DFT results

Formula & Space group & Theory & Result \\
\hline
cadmium diarsenide & No. 98 & r2SCAN & single-crystal elastic constant C33 92.01 GPa; single-crystal elastic constant C44 33.25 GPa; Poisson's ratio (Voigt–Reuss–Hill average) 0.289 \\
ZnNiPtZr & No. 44 & HSE12s & cell volume per atom 15.4 Å³ per atom \\